formula & space group & method & spectral width of the hyperbolic regime [eV] & interband ε$_2$ averaged over 800–2500 nm \\
\hline
URu2Rh & P4/mmm & DFT (r2SCAN) & 0.00 & 51 \\